First-principles data

r2SCAN+rVV10 run on (101)-oriented alpha-cristobalite SiO2 with 4.9 Q3 Si-OH surface sites per nm², band of the bend of OH bonded to Si (mixed with the motion of the slab's own bonds; the lower in wavenumber of 2 such; one mode per cell) at the reacting site after the step O-H* + SiH2I2 → O-SiH2I* + HI, computational cell 1.6 nm² in area (remark: such values missed their lab check in r2SCAN+rVV10; the product may have lower forms; less sure, as it couples to atoms that were held) finished: ω_harm = 840 cm^-1
r2SCAN+rVV10 run on Si(001)-2×1 with adsorbed H on all spectator sites, band of the twist of SiH2 bonded to two Si (one mode per cell) at the reacting site before the step Cl* + H* → HCl(g) (with both atoms from the first of two neighbouring top atoms that aren't dimerised (SiH-Cl and SiH-H); each site atom also has an outer H), computational cell 2.4 nm² in area finished: ω_harm = 601 cm^-1, harmonic wavenumber after deuteration (H → D) = 426 cm^-1